crystal	space group	system	functional	WF [eV]
(10-11) BaFe2H6 surface	P6/mmm	9.2 Å film	HSE06 hybrid DFT	3.6